First-principles data

compound	space group	theory	remark	result
CuAl3O6	R-3	r2SCAN	the magnetic order is undecided	largest atomic magnetic moment 1.05 μ_B; saturation magnetization 0.27 T; energy of the lowest non-ferromagnetic order relative to the ferromagnetic state 0.0 meV per magnetic atom
Y12Ga3O5	Ia-3d	r2SCAN	-	cell volume per atom 22 Å³ per atom
SbAs3O6	P21	r2SCAN+rVV10	-	formation energy -1.3 eV atom⁻¹
Mn2ScSbO6	P1	r2SCAN+U	-	bulk modulus B_0 140 GPa